First-principles data

[r²SCAN] Mn4GeBi [#129]: mean atomic volume = 18.1 A^3/atom
[r2SCAN+rVV10] BaB2S [#129]: weighted surface energy γ̄ (Wulff shape) = 0.64 J/m², relative area of the most exposed facet family in the Wulff construction = 62 %, flatness of the equilibrium crystal shape = 3.4, elongation of the equilibrium crystal shape = 1, Wulff shape sphericity Ψ = 0.71, energy of formation for a particle 5 nanometres in size = -1.099 eV/atom
[HSE06, as a correction to r2SCAN+rVV10] Na2Cr2O7(11-20) surface [#147] (remark: the crystal distorts in a learned potential): HSE06-calculated ionization energy (IE) = 7.98 eV, hybrid-functional (HSE06) electron affinity at the most stable facet = 5.11 eV
[r²SCAN] K2Cr4O13 [#14]: mass density = 2.74 g/cm³, energy relative to competing phases = 22 meV atom⁻¹, E_coh = 4.64 eV/atom [observed: K2Cr4O13 (Pc): density = 2.66 g/cm³ (X-ray density, X-ray diffraction)]
[r²SCAN] Cs2Zr9C6Bi2Te2 [#148]: mass density = 6.46 g/cm³, energy relative to competing phases = 68 meV atom⁻¹, E_coh = 6.02 eV/atom, electronic DOS g(EF) = 0.31 per eV per atom
[r2SCAN+rVV10] Cs2Cu2TiSnO6 [#11]: mean atomic volume = 18.8 A^3/atom
[r²SCAN] SiN [#164]: total magnetic moment per atom = 0.00 μ_B/atom
[r2SCANh] Bi2CdGeO6 [#7]: mean atomic volume = 15.0 A^3/atom
[r²SCAN] PmAl3(30-31) surface [#194]: surface energy γ = 1.27 J/m²
[r²SCAN] PrRhGe2(131) surface [#63]: r2SCAN molecular adsorption energy of CH4 = -0.23 eV
[r²SCAN] V2MnCo2Si [#141]: mean atomic volume = 12.1 A^3/atom
[r²SCAN] HfPtGe [#186]: mass density = 13.23 g/cm³, E_coh = 6.29 eV/atom